Simulation summary

diamond cubic Si, H substitutional, q = +1, H relaxed off-site to a vacancy–interstitial-like geometry, no electron–phonon scattering, defect density 1e20 cm⁻³ / PBEsol (partly with r²SCAN force constants) + T-matrix and Boltzmann transport (remark: the same calculation in r2SCAN missed its lab check on dopants that give free carriers; from a small supercell, whose images affect the defect strongly; rough, as an atom is too loosely held to be harmonic; sensitive to a small gap between the defect's levels) / lattice thermal conductivity κ_L at room temperature for a boundary mean free path of 20 nm 10.3 W/mK / lattice thermal conductivity κ_L at room temperature for a boundary mean free path of 100 nm 16.3 W/mK / lattice thermal conductivity κ_L at room temperature for a boundary mean free path of 1000 nm 20.1 W/mK
aqueous cleavage of the Si-O bond of Si(CH3)3-OSiH3 (a cluster model of a low-k organosilicate) by HF with acetic acid, extra explicit H2O: 3, etchant: 1 mol/L, preassociated, pathway: direct, no adduct / r²SCAN-D4/SMD//B3LYP-D4 (remark: this method missed its lab check) / Δ‡G at 25 °C (greatest increase from the reactants or any preceding local minimum) 92.0 kJ mol⁻¹ / log10 of the Eyring rate constant per bond (s⁻¹) at 25 °C and 1 M preassociated etchant -3.3
two-atom system of uncharged Li and Pd in free space, lowest electronic state obtained, classical binary collision, repulsive part of the potential only, energy in the centre-of-mass frame / scalar-relativistic LDA (remark: not checked against measurements) / MTCS at 100 eV 1.89 Å² / MTCS at 300 eV 1.01 Å² / MTCS at 1000 eV 0.448 Å² / MTCS at 3000 eV 0.179 Å²
polar orthorhombic (Pca21) Hf0.5Zr0.5O2 with Sb on 18.8% of the cation sites and compensating vacancies on 4.69% of the O sites, stress-free, one quasi-random Hf13Zr13Sb6O61 cell / r²SCAN+rVV10 (remark: not checked against measurements) / a-axis lattice parameter 5.325 Å / lattice constant b 5.084 Å / c-axis lattice constant 5.121 Å
the reaction RhH(CO)2* + H* → Rh(CO)2* + H2* on Rh(111) / harmonic transition-state theory on RPBE//rev-vdW-DF2 (remark: the barrier may be too low, as DFT didn't follow the whole path) / log10 of the forward rate coefficient in s⁻¹ per surface site at 200 °C, for unit coverages of the reactants 8.6 / log10 of the forward rate coefficient in s⁻¹ per surface site at 300 °C, for unit coverages of the reactants 9.9 / log10 of the forward rate coefficient in s⁻¹ per surface site at 400 °C, for unit coverages of the reactants 10.8 / log10 k_b (s⁻¹ per site, unit coverages) at 300 °C 12.5
amorphous indium gallium zinc oxide with an atomic ratio of In:Ga:Zn = 1:2:1, O atom (neighbours Ga at 1.80 Å (which has 3 O), Ga at 1.80 Å (4 O); 2.93 Å from the defect) at an O vacancy (charge +1; the missing O was bonded to 3 Ga; nearest metals Ga at 1.8 Å, Ga at 1.8 Å, Ga at 2.4 Å, Ga at 3.3 Å and Zn at 3.4 Å) / HSE06 on r²SCAN geometries (remark: not checked against measurements; a learned potential made the glass; this form is never the stable one in HSE06) / A_iso(¹⁷O) -45.6 MHz / smallest-magnitude principal component of the oxygen-17 hyperfine interaction -26.0 MHz / principal value of A(¹⁷O) with the second-largest magnitude -26.8 MHz / ¹⁷O hyperfine tensor eigenvalue of greatest magnitude -84.1 MHz
extra zinc atom in amorphous hydrogenated silicon carbide (a-SiC:H) with H content of 42%, charge state q = 0, arithmetic mean over cells / DD-PBE0 on r²SCAN geometries (remark: not checked against measurements; the glass is a bond-switching model) / ΔE‡ for 10 Å migration from the lowest-energy site 2.25 eV
amorphous indium zinc oxide with an atomic In:Zn ratio of 2:1, In atom (with a share of the trapped electrons; neighbours O at 2.14, 2.16, 2.20 and 2.42 Å; nearest metal In at 2.80 Å; 2.84 Å from the defect) at interstitial H (charge -1; as a hydroxyl; nearest metals In at 2.5 Å, In at 2.8 Å, In at 2.8 Å, In at 3.1 Å and In at 3.4 Å) / DFT-r2SCAN (remark: such values missed their lab check, which had only other elements; a learned potential made the glass; metals trap two of the electrons, and in HSE06 such forms are almost never as stable as charge +1; includes a lasting rearrangement of the glass) / ¹¹⁵In C_Q -316 MHz / electric field gradient asymmetry parameter 0.07